First-principles data

[r2SCAN-D4//ωB97X-D3(BJ)] gas-phase dissociation SbMe2(NCO) → SbMe(NCO) + CH3 (remark: not checked against measurements): bond dissociation energy at 0 K = 2.31 eV